Calculated properties

Formula; Space group; Functional; Result
HfAu2Zn; P63/mmc; r²SCAN; "Hf 5d projected DOS at the Fermi level (states/eV per Hf atom) 1.41; Au 5d projected DOS at the Fermi level (states/eV per Au atom) 0.15; Zn 3d projected DOS at the Fermi level (states/eV per Zn atom) 0.007"
Zr2Ir5AlB2 (zirconium iridium aluminum boride); P4/mbm, #127; r²SCAN; "Zr 4d projected DOS at the Fermi level (states/eV per Zr atom) 0.47; Ir 5d projected DOS at the Fermi level (states/eV per Ir atom) 0.28; Al 3p projected DOS at the Fermi level (states/eV per Al atom) 0.084; B 2p projected DOS at the Fermi level (states/eV per B atom) 0.10"
YMgZn2 intermetallic; Fm-3m, #225; r²SCAN; "unscreened plasma energy of the conduction electrons 5.64 eV; lowest-energy plasmon 12.90 eV; localised surface plasmon Q factor (−ε_1/ε_2) for 633 nm light 0.02; solar-weighted absorptance of an optically thick sample 42 %; visible light transmittance of a 10 nm film 31 %; mean imaginary part of the interband dielectric function from 800 to 2500 nm 19"
V2CoNi intermetallic; P4/mmm, #123; r²SCAN; "rigidity modulus 80.5 GPa; Young's modulus of elasticity 214 GPa; Poisson ratio (ν) 0.33; ρ_calc 7.84 g/cm³; bulk modulus of elasticity 207 GPa; universal anisotropy index A^U 2.7"